| Crystal | Space group | System | Method | Remark | Result |
|---|---|---|---|---|---|
| CaZn₂Al₂ | #139 | J ∥ [1-10] on (110), single crystal, Fuchs-Sondheimer-type diffuse surfaces with p = 0 | r2SCAN + a Boltzmann size-effect model | not checked against measurements; its bulk resistivity comes from a calculation that missed its lab check | line resistivity at 295 K (5 nm CD, aspect ratio 1) 26.1 uOhm cm; line resistivity at 295 K (10 nm CD, aspect ratio 1) 16.9 uOhm cm; line resistivity at 295 K (20 nm CD, aspect ratio 1) 12.2 uOhm cm |
| decomposition AlFI₂* → AlFI* + I* over Al-terminated γ-TiAl(110) | - | - | harmonic transition-state theory on RPBE//rev-vdW-DF2 | - | log10(k1/s⁻¹), forward step, T = 200 °C 10.6; log10(k1/s⁻¹), forward step, T = 300 °C 10.9; log10(k1/s⁻¹), forward step, T = 400 °C 11.1; common logarithm of the rate constant of the back reaction in s⁻¹ per site, at 300 °C and unit coverages 11.5; log10 of the reactive sticking probability at 300 °C 0.0 |
| amorphous indium gallium zinc oxide with an atomic ratio of In:Ga:Zn = 2:3:1 | - | In atom (with a share of the trapped electrons; neighbours O at 2.19, 2.21, 2.22 and 2.33 Å; nearest metal In at 3.25 Å; 2.2 Å from the defect) at an O vacancy (charge 0; the missing O was bonded to 2 In and 1 Ga; nearest metals In at 2.2 Å, In at 2.3 Å, Ga at 2.9 Å, In at 3.0 Å and Zn at 3.4 Å) | HSE06 on r2SCAN geometries | such values missed their lab check, which had only other elements; a learned potential made the glass; it may ionize in a larger cell | indium-115 quadrupolar coupling C_Q 105 MHz; electric field gradient asymmetry parameter 0.43 |
| oxidation of the Ge–Te bond in the GeTe cluster model GeH₂(OH)-TeGeH₃ by H₂O₂ in aqueous solution | - | with 3 extra water molecules treated explicitly, 1 mol L⁻¹ etchant, oxidation via a multistep mechanism | ωB97M-V/SMD//B3LYP-D4 | this method missed its lab check | Gibbs energy of the fourth intermediate relative to the separated reactants (with the bond whole after the oxidant has split, 25 °C) -140.2 kJ/mol; Gibbs energy of the fifth transition state relative to the separated reactants (Ge-O forms, Ge-Te breaks and Te-O breaks, 25 °C) -116.2 kJ/mol; product-complex free energy at 25 °C, referenced to the free reactants -220.2 kJ mol⁻¹ |
| post-reaction complex of the silylation MoO₂F₂ + SiHCl₃ → MoO₂(SiCl₃)F + HF in the gas phase | - | 2S+1 = 1 | r2SCAN-D4//ωB97X-D3(BJ) | not checked against measurements | H(298 K) − ΣH(free reactants, 298 K) 93.7 kJ mol⁻¹ |
| amorphous indium gallium zinc oxide with an atomic ratio of In:Ga:Zn = 2:1:1 | - | In atom (neighbours O at 2.13, 2.20, 2.21, 2.23, 2.23 and 2.25 Å; nearest metal Zn at 3.08 Å; 4.31 Å from the defect) at interstitial H (charge 0; as H on metal; nearest metals Zn at 1.7 Å, In at 2.5 Å, Ga at 2.6 Å, In at 2.7 Å and In at 2.7 Å) | DFT-r2SCAN | a learned potential made the glass; this form is never the stable one in HSE06 | spin-up minus spin-down s-electron count in the atomic PAW sphere -0.002 electrons; p-projected spin density integrated over the atomic PAW sphere 0.000 electrons; local d spin magnetization in the PAW sphere 0.001 electrons |
| gas-phase ion-pair formation e⁻ + BHMeCl → BHMe⁺ + Cl⁻ + e⁻ | - | - | ωB97M-V//ωB97X-D3(BJ) | not checked against measurements | 0 K thermochemical threshold energy 8.68 eV |
| polar orthorhombic (Pca21) ZrO₂ with Dy on 18.8% of the cation sites and compensating vacancies on 4.69% of the O sites | - | fully relaxed (zero stress), one Zr₂₆Dy₆O₆₁ SQS realization, single ferroelectric domain, Voigt axes 1 ∥ long lattice vector and 3 ∥ P counted from fluorite | r2SCAN+rVV10 | not checked against measurements; the polar phase is strongly distorted; a more distorted form of the stress-free polar phase is lower | stress-form piezoelectric constant (e33) -0.21 C m⁻²; stress-form piezoelectric constant (e31) 0.67 C m⁻²; stress-form piezoelectric constant (e32) -0.34 C m⁻²; stress-form piezoelectric constant (e15) 0.23 C m⁻²; stress-form piezoelectric constant (e24) 0.81 C m⁻² |
| T-phase (P42/nmc) Hf₀.₅Zr₀.₅O₂ (100) film with 6 layers of metal ions and vacuum on both sides | - | indices based on a 3.6 × 3.6 × 5.2 Å unit cell, layered Hf/Zr ordering, bare surfaces | one-shot HSE06 on r2SCAN+rVV10 orbitals and geometries | not checked against measurements; the film left that phase as it relaxed, and what it became depends on the search | surface excess energy per unit area relative to the parent crystal, averaged over both sides 1.143 J/m²; energy above the bulk monoclinic (P21/c) polymorph 566.4 meV per cation |
| O vacancy near the interface of amorphous Al₂O₃ on the (001) surface of bixbyite In₂O₃ | - | 5.2 Å into the amorphous Al2O3 from interface 1, total charge +2, reaction: H in the O vacancy + H on a nearby anion → the vacancy + H2 | DFT-r2SCAN | one path at one site in one model; only H's modes are counted, with one too many at the saddle; not checked against measurements | ZPE correction to the forward barrier (H) -0.114 eV; ΔZPE of the forward barrier for D -0.081 eV; ΔZPE‡_rev (H) -0.054 eV; ZPVE correction to the reverse reaction barrier with D -0.038 eV; ZPE correction to ΔE_rxn with ordinary hydrogen (protium) -0.060 eV; ZPE(final state) − ZPE(initial state), D isotope -0.042 eV |
| the reaction Mo((CH3)3CN)(NH3)* → Mo(NH3)* + (CH3)3CN* on Mo/N-terminated β-Mo2N(001) | - | - | rev-vdW-DF2 | this method puts whole depositions too far uphill | reaction energy for separately adsorbed reactants and products 0.14 eV |
| (La, F)-codoped Pbcn Hf₀.₅Zr₀.₅O₂ with 6.25% of the cations replaced by La and 3.12% of the anions by F | - | zero pressure, one Hf₁₅Zr₁₅La₂O₆₂F₂ SQS | r2SCAN+rVV10 | - | mean Bader charge on La atoms 2.20 e; mean Bader charge on Hf atoms 2.73 e; mean Bader charge on Zr atoms 2.70 e; mean Bader charge on O atoms -1.36 e; mean Bader charge on F atoms -0.82 e |
| β-Si3N4 | P63/m | interstitial Zn | DD-RSH-CAM | a lower state may be missing; a charge may not be stable; the carriers may be the host's own; this method missed its lab check | lowest stable charge state q -3 e |
| an isolated pair of neutral Al and La atoms | - | lowest electronic state found, head-on collision, by centre-of-mass energy | scalar-relativistic MP2 | not checked against measurements | turning-point distance for a collision energy of 1000 eV 0.552 Å; turning-point distance for a collision energy of 3000 eV 0.3718 Å |
| atomic N adsorbed on the clean RuAl(110) surface | - | areal density of adsorbates: 1.00 nm⁻² | r2SCAN+rVV10 | - | deformation energy of the surface 0.21 eV; interaction energy of the deformed adsorbate and surface -6.02 eV; adsorption energy contribution from nonlocal vdW correlation -0.10 eV; change in zero-point vibrational energy on adsorption 0.09 eV; highest-frequency harmonic mode of the adsorbate 616 cm^-1 |
| dissociation of adsorbed W(CH₃)₆ into adsorbed W(CH₃)₅ and CH₃ on the Si-terminated (112) surface of tetragonal WSi₂ | - | - | rev-vdW-DF2 | this method puts whole depositions too far uphill | reaction energy for separately adsorbed reactants and products -2.03 eV |
| ligand-exchange pathway from Al(CH₃)₂Cl + SiH₂Cl₂ to Al(CH₃)Cl₂ + SiH₂ClCH₃ in the gas phase | - | - | ωB97M-V//ωB97X-D3(BJ) | - | Eckart tunneling coefficient of the highest-lying transition state at 100 °C 1; Eckart tunneling coefficient of the highest-lying transition state at 200 °C 1; Eckart tunneling coefficient of the highest-lying transition state at 300 °C 1; Eckart tunneling coefficient of the highest-lying transition state at 400 °C 1 |
| phosphosilicate glass with one P to eight Si (modelled as Si32P4O74) | - | reaction P=O + NH3 → P(NH2)-OH of one molecule with one P=O bond, at one 1.45 Å bond picked for a low transition state, with the attacked P bonded to 4 O, and the double bond's O to 1 P, at the transition state | r2SCAN+rVV10 | the glass is a bond-switching model | net Bader charge of the phosphorus atom under attack 3.69 e; net Bader charge on the double-bond oxygen -1.40 e; AIM charge on the nitrogen atom from the reactant molecule -1.45 e; Bader charge of the transferred hydrogen 0.57 e |
| Zr-N bond-breaking reaction in wet etching of an oxidized zirconium nitride surface (modeled as the cluster Zr(OH)₃-NH₂) by aqueous OH⁻ | - | hydrolytic pathway, 1 M etchant, 3 added explicit waters | PBE0-D3(BJ)/SMD//B3LYP-D4 | this method missed its lab check; the change with temperature is unreliable; the metal has fewer neighbors than in many solids, so may react far more easily than its film; the metal may hold too few waters; ωB97M-V's barriers on metals are below measured ones | log10 of the Eyring rate constant per bond (s⁻¹) at 80 °C and 1 M etchant 7.3 |
| amorphous indium gallium zinc oxide with an atomic ratio of In:Ga:Zn = 1:3:6 | - | O atom (bonded to 1 Ga and 3 Zn; 3.99 Å from the defect) at interstitial H (charge -1; as a hydroxyl; nearest metals Ga at 2.4 Å, Zn at 2.6 Å, In at 2.7 Å, In at 2.7 Å and Zn at 3.0 Å) | DFT-r2SCAN | not checked against measurements; a learned potential made the glass; metals trap two of the electrons, and in HSE06 such forms are almost never as stable as charge +1; without the cell's charged background, about 0.2 eV higher per unit of positive charge; with the core hole its sign may differ | O 1s BE shift (initial state only) vs. mean O BE of the defect-free film 0.41 eV; initial-state ΔBE(O 1s) vs. the same atom without the defect 0.04 eV |
| gas-phase EI fragmentation pathway GaClBr₂ + e⁻ → GaBr₂ + Cl⁺ + 2e⁻ | - | - | r2SCAN-D4//ωB97X-D3(BJ) | not checked against measurements | 0 K thermochemical threshold energy 17.03 eV |
| a-InGaO (In:Ga = 1:5) | - | O atom (bonded to 3 Ga; 2.88 Å from the defect) at an O vacancy holding one H (charge +1; as H on metal; the missing O was bonded to 1 In and 2 Ga; nearest metals Ga at 1.8 Å, In at 2.2 Å, Ga at 2.3 Å, Ga at 3.4 Å and Ga at 3.7 Å) | HSE06 on r2SCAN geometries | such values missed their lab check; a learned potential made the glass | C_Q(¹⁷O) 5.11 MHz |
| the aqueous cleavage of the B-O bond of BF2-OSi(OH)3 (a cluster model of borosilicate glass) by HF with H3O⁺ | - | 3 further explicit waters, etchant at 1 mol/L, its parts already together, associative path | LC-ωPBE-D3(BJ)/SMD//B3LYP-D4 | this method missed its lab check | free energy of the pre-reaction complex with respect to the isolated reactants at 25 °C 23.2 kJ mol⁻¹; free energy of TS1 (B–F formation with H transfer) relative to the isolated reactants at 25 °C 30.1 kJ mol⁻¹; relative free energy ΔG of the adduct IM1 at 25 °C (separated reactants taken as zero) -21.2 kJ mol⁻¹; ΔG(separated reactants → TS2) at 25 °C (H transfer) -18.3 kJ mol⁻¹; G(INT2, adduct) − G(separated reactants) at 25 °C -19.1 kJ mol⁻¹; product-complex free energy at 25 °C, referenced to the free reactants -22.2 kJ mol⁻¹ |
| ZnInGaO₄ (indium gallium zinc oxide) | #160 | interstitial W atom | DFT-HSE06 | the guest may have taken a host atom's site; this charge state isn't settled | dNN(W–O) at q = +6 1.79 Å; dNN(W–O) at q = +5 1.80 Å; dNN(W–O) at q = +4 1.84 Å |
| perovskite (SrTiO₃)_4 containing 1 Sr-site La and 1 Ti-site Al | - | (001) thin film with 0% in-plane biaxial strain, most stable arrangement tested, P1 phase, a ≤ b in pseudocubic notation | PBEsol on r2SCAN+rVV10 geometries | not checked against measurements; for one orientation of the dopants | mean Ti Born charge Z* parallel to a 6.34 e; average Born effective charge of Ti along the b axis 6.60 e; mean Born effective charge Z*cc of Ti 6.48 e; mean Al Born charge Z* parallel to a 3.92 e; average Born effective charge of Al along the b axis 3.85 e; mean Born effective charge Z*cc of Al 3.99 e |
| hfac* + HCOOH* → Hhfac* + HCOO* on Ir(211) | - | Hhfac: hexafluoroacetylacetone (enol), hfac: hexafluoroacetylacetonate | optB88-vdW//rev-vdW-DF2 | the same calculation in rev-vdW-DF2 missed its lab check | activation energy relative to the separately adsorbed reactants 0.36 eV |
| amorphous SiO2 with 4.1 OH per nm² | - | reaction [C2H3O2]* + Ru(PhEt)(Et-chd) → [C2H3O2]Ru(PhEt)* + Et-chd (Ru(PhEt)(Et-chd) = (1-ethyl-1,4-cyclohexadiene)(ethylbenzene)ruthenium) at a full inhibitor layer of acetic acid (bound by AcOH + OH* → C2H3O2* + H2O; 3.4 per nm²), less one molecule per cell,, 1.45 nm² cell, gas at 10 Pa | transition-state theory on HSE06-D3(BJ)//r2SCAN+rVV10 | not checked against measurements; crowded by its periodic images; from a constrained structure, not a true saddle; one patch of a glass that a learned potential made; the products lie above the transition state; the slab has a lower form; with estimated vibrations | lg(k/s⁻¹) for the reaction starting from the adsorbed state, 250 °C -12.9 |
| [Pt(C₃H₄N₂)(H₂O)₃]²⁺ in aqueous solution | - | square planar, singlet, ligand bound by 1 ring N, protonated at ring N; ligand, in any protonation state: imidazole | ωB97M-V/SMD//B3LYP-D4 with 12 explicit outer waters | - | net IAO charge on the outer-sphere waters 0.60 e |
| clean Si(001)-(2×1) surface, εxx = εyy = +3.0% | - | reaction SiH2Cl2(g) → SiH2Cl* + Cl* (dissociative adsorption; the two halves go to facing atoms of two dimer rows) at whichever two nearby dimer atoms give the lowest path (bare Si and bare Si), 2.51 nm² supercell | rev-vdW-DF2//r2SCAN+rVV10 | not checked against measurements; a bare dimer is flat rather than buckled in some state; on this stretched face a flat dimer may be lower | energy of the product relative to the separated reactants -1.92 eV; reaction energy relative to the separated reactants, product at the best site found -2.27 eV |
| Mo(110)/amorphous Al₂O₃/Mo(110) with an excess of 6.2 O atoms nm⁻² | - | Mo atom (bonded to 2 O at 2.10 to 2.28 Å, 1 N at 2.11 Å and 4 Mo at 2.77 to 3.27 Å; bonded to the added N; in the electrode's outer plane) at interstitial N (1.3 Å outside the electrode's outer plane) in a stack | DFT-r2SCAN | one small model of the interface; the stack has a lower, rebuilt form; includes a wider rearrangement of the stack | q_Bader(Mo) in the ground state 0.78 e |
| bare Cu(111) | - | ordered monolayer of the carboxylic acid C12H24O2 (R-COOH → RCOO* + ½ H2, R = undecyl), 4.55 molecules per nm², 1 per cell | rev-vdW-DF2 | this kind of calculation missed its lab check | z_max(molecules) − z_max(uncoated surface), excluding H atoms 14.2 Å |
| gaseous SiMe(OEt) | - | name: ethoxo(methyl)silicon | ωB97X-D3(BJ) | - | Si Hirshfeld charge 0.23 e; charge on the methyl ligand from Hirshfeld population analysis -0.10 e; Hirshfeld charge on the ethoxy ligand -0.13 e |